DFT results

Task: estimate the r²SCAN result for a Zn atom (neighbours O at 1.87, 1.91, 1.94 and 2.09 Å; nearest metal Zn at 3.07 Å; 3.91 Å from the defect) at interstitial H (charge 0; as H on metal; nearest metals Zn at 1.7 Å, Ga at 2.4 Å, In at 2.7 Å, Zn at 2.8 Å and Ga at 2.9 Å) in amorphous InGaZnO4 (remark: a learned potential made the glass; the structure isn't a minimum in HSE06; this form is never the stable one in HSE06).
Answer: s-orbital spin population in the atom's PAW sphere -0.001 electrons, p-orbital spin population in the atom's PAW sphere 0.003 electrons and d-orbital spin population in the atom's PAW sphere 0.009 electrons